Compound; Space group; Theory; Surface energy σ [J/m2]
(112) AgCuZnSnTe₄ surface; I4̄, no. 82; r2SCAN+rVV10; 0.47
(0001) Dy₂GeCl₂ surface; R3̄m, no. 166; r2SCAN+rVV10; 0.11